Computed values

Ir on As's site in α-As2Te3 (space group C2/m) (on the 4i site with 6 Te neighbours at a mean 2.87 Å) was studied in DD-RSH-CAM, where its distance between Ir and its nearest neighbor Te in the 0 charge state equals 2.62 Å and its Δr(Ir) from the lattice site, q = 0 equals 0.15 Å.